A S vacancy adjacent to a Na substitutional on Zn in zinc-blende ZnS (ground-state configuration in each charge state) was studied in DD-r2SCAN (remark: not checked against measurements), where its relaxation volume (charge +1, Fermi level at the valence band top) equals 18.4 Å³, its relaxation volume (charge +1, Fermi level at the conduction band bottom) equals 28.2 Å³, its slope of the formation energy with tensile biaxial strain in the (001) plane (charge +1, Fermi level at the valence band top) equals -73 meV/%, its slope of the formation energy with tensile strain under uniaxial stress along [110] (charge +1, Fermi level at the valence band top, minimum over orientations) equals -45 meV/% and its slope of the formation energy with tensile strain under uniaxial stress along [110] (charge +1, Fermi level at the valence band top, maximum over orientations) equals -30 meV/%.
Within RPBE on r2SCAN geometries, vacancy-mediated K diffusion in titanium disilicide (TiSi2) (space group Fddd, orthorhombic) (substitutional on the Si site, paired with V_Si, lattice parameters a < b < c) (remark: the same calculation in r2SCAN missed its lab check) is found to have an activation energy of diffusion at a fixed vacancy concentration of 0.26 eV.
An O atom (bonded to 3 In and 1 Zn; to 2 In and 1 Zn without the defect; 3.75 Å from the defect) at an O vacancy with one H 3.1 Å away (charge -1; as H on metal; the missing O was bonded to 1 Ga and 2 Zn; the metals nearest to the vacant site are Zn at 1.6 Å, Ga at 1.6 Å, Zn at 2.2 Å, Zn at 2.6 Å and In at 3.3 Å) in amorphous 2:1:1 indium-gallium-zinc oxide was studied in LAK on r2SCAN geometries (remark: such values missed their lab check; a learned potential made the glass; the structure isn't a minimum in HSE06; it may ionize in a larger cell; metals trap two of the electrons, and in HSE06 such forms are almost never as stable as charge +1), where its quadrupole coupling C_Q of ¹⁷O equals -0.79 MHz.
Within HSE06, Sn on Hf's site next to Sn on Hf's site in monoclinic HfO2 (space group P21/c) (in its lowest form at each charge) (remark: the supercell may bias an open shell's anisotropy; not checked against measurements) is found to have a change in formation energy at a hydrostatic volume change of -1.5% (charge +1, Fermi level at the valence band top) of 21 meV, a change in formation energy at a hydrostatic volume change of +1.5% (charge +1, Fermi level at the valence band top) of -40 meV, a change in formation energy at -2% biaxial strain in the (001) plane (charge +1, Fermi level at the valence band top) of -168 meV, a change in formation energy at +2% biaxial strain in the (001) plane (charge +1, Fermi level at the valence band top) of 43 meV, a change in formation energy at -1% strain under uniaxial stress along [100] (charge +1, Fermi level at the valence band top) of -5 meV and a change in formation energy at +1% strain under uniaxial stress along [100] (charge +1, Fermi level at the valence band top) of 1 meV.
A P substitutional on N adjacent to a Fe substitutional on Ga in gallium nitride (GaN) (charge +1, spin 2, about C3v symmetry, nucleus: Ga with 4 N at 1.96 Å, 5.58 Å from the atom with the most spin) was studied in PBEsol on HSE06 geometries (remark: may be spin-contaminated), where its quadrupole coupling eQVzz/h of ⁶⁹Ga equals -0.04 MHz and its net spin on the atom (in its Voronoi cell) equals 0.000 electrons.
Within rev-vdW-DF2, the reaction Sc(MeCp)3(g) + Si2Cl6(g) → ScSi(s) + 1/2 MeCpH(g) + 5/2 cyclo[C(CH2)CHCHCHCH](g) + SiCl4(g) + 2 HCl(g) (MeCpH: 1-methylcyclopentadiene) (remark: this method missed its lab check, putting depositions too far uphill) is found to have an electronic reaction energy of 6.29 eV, a reaction free energy with each gas at 1 bar (200 °C) of 3.08 eV, a reaction free energy with each gas at 1 bar (300 °C) of 2.51 eV and a reaction free energy with each gas at 1 bar (400 °C) of 1.93 eV.
Within r2SCAN+rVV10 with HSE06 band edges, a Br substitutional on Te in Bi3SbTe6 (space group R-3m, rhombohedral) (chemically ordered alloy, 3a site, 6 Bi neighbors, mean bond length 3.26 Å, elemental reservoirs) (remark: not checked against measurements) is found to have a formation energy with Fermi level in mid gap of -0.61 eV and a most stable charge with Fermi level in mid gap of 1 e.
Within r2SCAN, Ni migration by the vacancy mechanism in Mo3Si (space group Pm-3n) (on Mo's site, paired with a vacancy of Mo, rich limits set by the pure elements or spontaneous vacancies, ignoring other compounds) (remark: this method missed its lab check; an upper bound; diffusion in real samples may be far faster) is found to have an activation energy of diffusion with equilibrium vacancies (Mo-rich) of 3.94 eV and an activation energy of diffusion with equilibrium vacancies (Si-rich) of 3.50 eV.